KCuSe in P6_3/mmc, No. 194 was studied in DFT-LDA, where its formation energy from the elements equals -0.69 eV per atom.